Calculated properties

We ran DFT (r2SCAN) on GdCr2Si2 (I4/mmm) and found that its shortest Si–Si bond length is 2.40 angstrom, its minimum chromium–silicon bond distance d_min is 2.49 angstrom and its minimum gadolinium–silicon bond distance d_min is 3.08 angstrom. When La2CrN3 (Immm) is calculated with DFT (r2SCAN), the minimum chromium–nitrogen bond distance d_min is 1.91 angstrom and the minimum lanthanum–nitrogen bond distance d_min is 2.49 angstrom.